DFT results

platinous sulfide [P42/m], +2.25% shear strain between [100] and [001]
functional: BLYP
calculated lowest direct bandgap: 0.258 eV
experimental value: unstrained PtS (P42/mmc): optical gap = 0.8 eV (300 K, direct)

Hf3PtSe8 [P-3m1], -1.5% biaxial strain in the (0001) plane
functional: HSE06+D3(BJ)
calculated lowest direct bandgap: 1.799 eV

InCs2Cl5 [P4/mmm]
functional: r2SCAN+SOC
calculated lowest direct bandgap: 3.519 eV

Ba2ScBiZr2O9 [Cmmm]
functional: hybrid DFT (HSE06)
calculated lowest direct bandgap: 3.512 eV
optical transition energy (median): 7.790 eV

InAl3PAs3 [Pmm2]
functional: DFT (PBEsol)
calculated lowest direct bandgap: 1.208 eV

GaAl2InSb3As [Pm], +2% biaxial strain in the (001) plane, other dimensions held
functional: hybrid DFT (HSE06)
calculated lowest direct bandgap: 0.157 eV
strain energy: 9.866 meV per atom
average in-plane stress (tensile positive): 2.407 GPa

PdCsC2N2Br [I4/mmm], at 2 GPa
functional: r2SCAN0
calculated lowest direct bandgap: 3.494 eV

ZnSe [R3m]
functional: EV93
calculated lowest direct bandgap: 1.925 eV
experimental value: ZnSe (F-43m): band gap = 2.8 eV (bulk)

cyclododecasulfur (elemental sulfur)
functional: HSE12
calculated lowest direct bandgap: 3.751 eV

BiPbRb [P63mc], +1% biaxial strain in the (11-20) plane
functional: N12
calculated lowest direct bandgap: 0.397 eV

HgPb3S4 [P-43m]
functional: LC-ωPBE
calculated lowest direct bandgap: 6.137 eV

Fr3HF2 [P-3m1]
functional: HLE17
calculated lowest direct bandgap: 4.329 eV